[DFT (LDA)] wz-AlN:Mg,Si with 8.33% Mg and 8.33% Si as percentages of all cation sites, (0001) film, biaxial strain ε = 0%, one quasi-random cation arrangement in an Al40Mg4Si4N48 cell (remark: the same calculation in r2SCAN+rVV10 missed its lab check): kt² = 8.2 %
[HISS] single N-for-O substitution in an amorphous InGaZnO4 model obtained by cooling at 3 K ps⁻¹, O site originally coordinated by Zn (1.98 Å) and three In (2.15, 2.17 and 2.19 Å) (remark: a learned potential made the glass; not checked against measurements, and a related check on crystals missed; a single hole may be bound too weakly; one site in one model): donor ionization energy (+1/0) = 1.60 eV, (0/-1) thermodynamic transition level below the conduction band edge = 1.31 eV, (+1/0) thermodynamic transition level above the valence band edge = 1.96 eV, acceptor ionization energy (0/-1) = 2.25 eV
[r2SCAN+rVV10] a free-standing (001) film of 5 cation layers cut from monoclinic (P21/c) ZrO2, bare (remark: not checked against measurements; the k-mesh can miss a band edge): electron affinity from the bulk CBM, averaged over both surfaces = 3.48 eV
[r2SCAN ΔSCF on r2SCAN+rVV10 geometries] Ru(0001) with one hcp-bound O atom per four top-layer Ru atoms (2×2 periodicity), surface Ru atom (bonded to O and 9 Ru, and to C of the adsorbate; 1.0 Å below the adsorbate-free surface's top heavy atom) beside the adsorbed product of the step Ru(EtCp)2 → C14H17Ru* + H* (Ru(EtCp)2 dissociates at a C-H bond of an ethyl's CH3), surface coverage 0.99 nm⁻² (remark: its lab check passed, but had no case like this; the product may have lower forms): BE(Ru 3d5/2) relative to the Fermi edge with single-line experimental calibration = 280.20 eV, Ru 3d5/2 CLS relative to the substrate component = 0.20 eV, initial-state contribution to the Ru 3d5/2 core-level shift relative to the substrate peak = 0.20 eV, Ru 3d5/2 final-state shift vs. the substrate line = 0.00 eV
[PBEsol ΔSCF on r2SCAN+rVV10 geometries] clean (1-102)-oriented α-Al2O3 surface, surface O atom (bonded to 4 Al; 2.1 Å below the surface's top heavy atom; one of 10 alike): binding energy E_b of the oxygen 1s level with respect to the vacuum level on a scale anchored to one measured peak = 536.25 eV, O 1s CLS relative to the substrate component = 0.12 eV
[harmonic transition-state theory on r2SCAN+rVV10//rev-vdW-DF2] oxygen-assisted abstraction N2H4* + O* → NH2NH* + OH* on Mo(110) precovered with 6.2 O per nm², A = 1.12 nm² (remark: the same calculation in rev-vdW-DF2 missed its lab check on clean surfaces' barriers): log10 of the forward reaction rate per site in s⁻¹ at unit coverages and 200 °C = 5.3, log10 of the forward reaction rate per site in s⁻¹ at unit coverages and 300 °C = 6.6, log10 of the forward reaction rate per site in s⁻¹ at unit coverages and 400 °C = 7.5, log10 of the reverse rate constant in s⁻¹ at 300 °C, per site at unit coverages = 1.3
[harmonic transition-state theory on rev-vdW-DF2] the reaction Rh(CH3CH(CH2)CH3)F2* → RhF2* + CH3CH(CH2)CH3* on Al/Rh-terminated RhAl(110) (remark: this method missed its lab check on barriers; no saddle, as the path falls straight to the products): log10(k_1/s⁻¹), forward step, T = 200 °C = 2.9, log10(k_1/s⁻¹), forward step, T = 300 °C = 4.6, log10(k_1/s⁻¹), forward step, T = 400 °C = 5.7, log10 of the reverse rate constant in s⁻¹ at 300 °C, per site at unit coverages = 7.2
[r2SCAN on r2SCAN+rVV10 geometries] (101) face of alpha-cristobalite SiO2 carrying 4.9 hydroxyls per square nanometre as single silanols, O atom (in C2H8HfInO3; bonded to H, Hf and In) of the adsorbed product of the step Hf-O-H* + InMe3 → Hf-O-InMe2* + CH4 (earlier: HfCl4 binds at O-H and loses Cl as HCl, then H2O replaces the grafted group's Cl with OH, releasing HCl (three times)), surface coverage 0.61 nm⁻² (remark: the product may have lower forms): Bader atomic charge q(O) in the electronic ground state = -1.31 e, Bader charge of O with the core hole (hole charge included) = -0.77 e, number of electrons gained by the adsorbate on core-hole formation from Bader analysis, which overestimates the charge transfer = 0.15
[ωB97M-V//ωB97X-D3(BJ)] breakup of the free negative ion MoBr(CO)3⁻ into Mo(CO)3⁻ and Br fragments (remark: not checked against measurements; unsure, as CCSD(T) disagrees): dissociation energy at 0 K = 5.30 eV
[r2SCAN+rVV10] adsorbate-free Co (0001) facet, C atom (bonded to H and 2 C, and to 2 Co of the surface) of intact adsorbed acetylacetone (enol), surface coverage 1.19 nm⁻²: length of the C–H bond = 1.10 Å, smallest bonded C–C distance = 1.46 Å, longest C-C bond distance = 1.47 Å, length of the shortest bond from carbon to surface cobalt = 2.19 Å, longest C–Co bond length to the surface = 2.31 Å, z coordinate relative to the highest non-hydrogen atom of the slab without adsorbate = 1.9 Å
[ωB97M-V without VV10//ωB97X-D3(BJ)] gaseous SiCl, name: chlorosilylidyne radical (remark: not checked against measurements): α_iso (static, electronic) = 7.32 Å^3
[ωB97X-D3(BJ)] gaseous WSF3, name: trifluorosulfidotungsten: lowest Hirshfeld spin population among the fluorine atoms = 0.04, maximum Hirshfeld N_α − N_β on one F atom = 0.05